Simulation summary

Sc2MgIr4In in P4/mmm / r²SCAN / spectral reflectance R(λ) at 450 nm: 44 % / spectral reflectance R(λ) at 550 nm: 53 % / spectral reflectance R(λ) at 633 nm: 64 % / spectral reflectance R(λ) at 650 nm: 65 %